{"compound": "NaSn₄As₃", "space_group": "No. 166", "system": "(10-11) facet", "method": "DFT-r2SCAN", "electron work function [eV]": 4.2}
{"compound": "MgPd₂Sn", "space_group": "No. 225", "method": "DFT-r2SCAN", "current spin polarization (I_maj − I_min)/(I_maj + I_min) [%]": 0.00, "minimum directional plasma frequency [eV]": 7.56, "ħω_p (largest principal component) [eV]": 7.56, "ρ0λ [10⁻¹⁶ Ω m²]": 9.1, "product of bulk resistivity and mean free path along the most favourable axis [10⁻¹⁶ Ω m²]": 9.1, "ρλ along the worst axis [10⁻¹⁶ Ω m²]": 9.1}
{"compound": "Ta2Cr4Si5", "space_group": "Ibam", "method": "DFT-PBEsol", "V/N [Å³/atom]": 13}
{"compound": "Pt₂ZrO₄", "space_group": "No. 88", "method": "DFT-r2SCAN", "shear modulus μ [GPa]": 63, "elastic modulus [GPa]": 174}
{"compound": "(C₂H₆)(CH₄)(HCl)₂(PBrF₂)", "space_group": "No. 1", "method": "r²SCAN+rVV10", "net spin moment [μ_B/atom]": 0.0}
{"compound": "SrPbTi₂O₆", "space_group": "No. 225", "method": "r²SCAN with the gap of HSE06, with independent particles", "imaginary refractive index k of the film at 248 nm": 1.04, "film refractive index at 248 nm": 3.31}
{"compound": "Ru₂CuAl₃", "space_group": "No. 65", "method": "DFT-r2SCAN", "mass density [g/cm3]": 7.33, "ΔE vs. competing phases [meV per atom]": -8, "atomization energy per atom [eV atom⁻¹]": 5.21, "density of states at the Fermi level [per eV per atom]": 0.32}
{"compound": "CrTaO₄", "space_group": "No. 10", "method": "r²SCAN+U", "remark": "the magnetic order is undecided", "net spin moment [μ_B/atom]": 0.3}